DFT results

| Crystal | Case | Functional | Remark | Result |
|---|---|---|---|---|
| Sn at the coincidence interface of Ir(111) with Ta-terminated WC-type TaN(0001) | one solute atom per 1.02 nm², matched at 16:13 surface cells, rotated by 13.9°, TaN strained by 2.7% and 2.7% | r²SCAN | not checked against measurements; an idealized interface, with no sites tried inside the TaN; the host has moments that may be an artifact; the conductor would break within itself first | E_seg^FS, solute from a bulk substitutional site in Ir to the TaN fracture surface (negative = binding) -1.87 eV |
| interfacial Ru in the Ir(111)/Si₃N₄(0001) coincidence interface (beta polymorph of Si₃N₄) | one impurity atom per 1.60 nm², near-coincidence match of 25:3 surface cells, in-plane rotation 30°, misfit accommodated by straining Si₃N₄ 3.2% and 3.2% | r²SCAN | not checked against measurements; an idealized interface, with no sites tried inside the Si3N4; the fracture surfaces are metastable | free-surface segregation energy of a solute from a substitutional site in bulk Ir to the Ir fracture surface (negative if bound) -0.11 eV |
| fcc Ir Σ7 (321)[-111] symmetrical tilt boundary containing Ag | solute coverage of one atom per 0.83 nm² | r²SCAN | not checked against measurements | energy change on moving the solute from a substitutional site in bulk Ir to its most stable site on either fracture surface -2.32 eV |
| Mo impurity at the coincidence-matched Ir(111)/Ta(110) (bcc) heterointerface | A = 0.77 nm² per solute, coincidence lattice of 6:5 surface meshes, azimuthal rotation 19.5°, Ta strained by 0.8% and -1.3% | r²SCAN | not checked against measurements; an idealized interface, with no sites tried inside the Ta; the conductor would break within itself first | FS segregation energy on the Ta side of the fracture (reference: substitutional solute in bulk Ir, negative = bound) 2.43 eV |